crystal	symmetry	system	theory	atomic volume [Å³ per atom]
cesium hexafluoroiodate(V)	R-3, #148	-	PET-MAD-S 1.6 (machine-learned potential)	18.8
Hf3Zr2MnGaSb2	Amm2	spins alternating (001) planes	r2SCAN meta-GGA	21.4